Computed values

| crystal | space group | case | functional | remark | three-axis-averaged transverse orbital Δρ/ρ(0) at Bℓ = 100 T nm (ℓ the mean free path) [%] | three-axis-averaged transverse orbital Δρ/ρ(0) at Bℓ = 1000 T nm (ℓ the mean free path) [%] | ordinary (orbital) longitudinal magnetoresistance averaged over three axes at a field–mean-free-path product of 100 T nm [%] | ordinary (orbital) longitudinal magnetoresistance averaged over three axes at a field–mean-free-path product of 1000 T nm [%] |
|---|---|---|---|---|---|---|---|---|
| NbSiAs | P4/nmm, No. 129 | r2SCAN structure | LAK + Boltzmann transport with a constant mean free path | not checked against measurements | 5.7 | 150 | 2.4 | 27 |
| HfAs₂ | Pnma, No. 62 | r2SCAN structure, axes b < a < c | r2SCAN + Boltzmann transport with a constant mean free path | not checked against measurements | 3.6 | 100 | 1.4 | 18 |
| half-Heusler MgAuSn | F4̄3m, No. 216 | r2SCAN structure | PBEsol + Boltzmann transport with a constant mean free path | not checked against measurements | 0.65 | 23 | 0.72 | 19 |
| LuCu2 | Imma | r2SCAN structure, axes a < b < c | r2SCAN with spin–orbit coupling + Boltzmann transport with a constant mean free path | not checked against measurements | 2.7 | 63 | 1.2 | 21 |
| V2GaC | P63/mmc | r2SCAN structure | LAK + Boltzmann transport with a constant mean free path | not checked against measurements | 0.98 | 25 | 0.47 | 11 |
| orthorhombic Ni₂Si | - | r2SCAN structure, axes b < a < c | r2SCAN + Boltzmann transport with a constant mean free path | not checked against measurements | 0.96 | 22 | 0.62 | 13 |
| BaPd | Cmcm, No. 63 | r2SCAN structure, axes a < c < b | PBEsol + Boltzmann transport with a constant mean free path | not checked against measurements | 5.8 | 120 | 2.1 | 25 |
| LaPd₃S₄ | Pm3̄n, No. 223 | r2SCAN structure | LAK + Boltzmann transport with a constant mean free path | not checked against measurements | 3.1 | 71 | 1.7 | 17 |
| Hf₃Te₂ | I4/mmm, No. 139 | r2SCAN structure | LAK + Boltzmann transport with a constant mean free path | not checked against measurements; without dispersion, so weakly bound layers or chains may lie too far apart | 0.96 | 38 | 0.29 | 13 |
| D011 Al₃Ni | - | r2SCAN structure, axes c < a < b | PBEsol + Boltzmann transport with a constant mean free path | not checked against measurements | 2.9 | 59 | 1.8 | 27 |
| HfNi4As2 | P42/mnm | r2SCAN structure | r2SCAN with spin–orbit coupling + Boltzmann transport with a constant mean free path | not checked against measurements | 2.4 | 58 | 0.70 | 12 |
| PdSn₃ | Cmce, No. 64 | r2SCAN structure, axes b < c < a | LAK + Boltzmann transport with a constant mean free path | not checked against measurements | 4.8 | 84 | 2.5 | 30 |
| gamma-ZrH | - | r2SCAN structure | LAK + Boltzmann transport with a constant mean free path | not checked against measurements | 1.3 | 40 | 0.21 | 5.6 |
| TaPt₃ | P2₁/m, No. 11 | r2SCAN structure, axes a < b < c | r2SCAN + Boltzmann transport with a constant mean free path | not checked against measurements | 1.7 | 47 | 0.78 | 19 |
| Ba₅Sn₃ | I4/mcm, No. 140 | r2SCAN structure | PBEsol + Boltzmann transport with a constant mean free path | not checked against measurements | 2.0 | 80 | 0.35 | 5.2 |
| Ba7Al13 | P-3m1 | r2SCAN structure | r2SCAN with spin–orbit coupling + Boltzmann transport with a constant mean free path | not checked against measurements | 2.1 | 80 | 0.55 | 7.8 |
| Sr₃Sn₅ | Cmcm, No. 63 | r2SCAN structure, axes b < a < c | PBEsol + Boltzmann transport with a constant mean free path | not checked against measurements | 3.7 | 88 | 2.0 | 36 |
| LaRhZn | Pnma, No. 62 | r2SCAN structure, axes b < a < c | HSE06 + Boltzmann transport with a constant mean free path | not checked against measurements | 2.9 | 55 | 1.3 | 26 |
| Lu3Ni6Si2 | Im-3m | r2SCAN structure | PBEsol + Boltzmann transport with a constant mean free path | not checked against measurements | 5.9 | 130 | 1.9 | 18 |
| Sr3Ag2 | R-3 | r2SCAN structure | LAK + Boltzmann transport with a constant mean free path | not checked against measurements | 6.1 | 110 | 3.7 | 44 |
| YPt₂In | P6₃/mmc, No. 194 | r2SCAN structure | HSE06 + Boltzmann transport with a constant mean free path | not checked against measurements | 1.2 | 35 | 0.59 | 14 |
| CaCd₂ | Imma, No. 74 | r2SCAN structure, axes a < b < c | PBEsol + Boltzmann transport with a constant mean free path | not checked against measurements | 3.4 | 70 | 1.8 | 32 |
| CaIn₂ | P6₃/mmc, No. 194 | r2SCAN structure | r2SCAN with spin–orbit coupling + Boltzmann transport with a constant mean free path | not checked against measurements | 1.6 | 92 | 0.20 | 5.0 |
| KRh₂P₂ | I4/mmm, No. 139 | r2SCAN structure | LAK + Boltzmann transport with a constant mean free path | not checked against measurements | 0.61 | 27 | 0.35 | 15 |